DFT-r2SCAN run on monoclinic HfO2(001) between TaN(001) electrodes, Hf atom (bonded to 5 O at 1.98 to 2.68 Å and 1 N at 2.10 Å; 2.6 Å from the defect's centre; 2.5 Å into the monoclinic HfO2(001) from the electrode's outer plane) at an O vacancy (1.9 Å into the monoclinic HfO2(001) from the electrode's outer plane) in a stack (remark: one small model of the interface; the stack has a lower, rebuilt form; atoms move off their sites) finished: ground-state Bader charge of Hf = 2.28 e, number of extra electrons on the core-ionised atom in bands within approximately 1 eV of the Fermi level = 0.38